F on O's site in amorphous InGaZnO4 of low density (5.53 g/cm³), at an O site originally bonded to Ga at 1.81 Å, Ga at 1.90 Å, In at 2.14 Å | DFT-r2SCAN (remark: a learned potential made the glass; not checked against measurements; one site in one model) | Fermi level, counted upwards from the conduction band minimum, at which the ion takes two electrons and parts into a neutral O vacancy and a distant ion (charge +1): 0.54 eV